CoNiCu4 (P3m1), (11-20) facet, t_film = 5.0 Å by HSE06 hybrid DFT -> calculated band gap 0.00 eV
MgLaIrSi2 (I-4m2), (1 0 0) facet, t_film = 6.2 Å by N12 -> surface energy 1.72 J m⁻²